Calculated properties

HSE06 on r²SCAN geometries predicts that an O atom (of a hydroxyl; neighbours Zn at 2.08 Å (which has 4 O), In at 2.22 Å (6 O), In at 2.25 Å (6 O); H at 0.971 Å; 0.97 Å from the defect) at interstitial H (charge +1; as a hydroxyl; nearest metals In at 2.7 Å, Zn at 2.8 Å, In at 2.8 Å, In at 3.1 Å and In at 3.1 Å) in amorphous InGaZnO4 generated with a cooling rate of 270 K/ps (remark: such values missed their lab check; a learned potential made the glass; includes a lasting rearrangement of the glass) has an oxygen-17 quadrupolar coupling C_Q of -6.48 MHz and an EFG asymmetry parameter η of 0.08.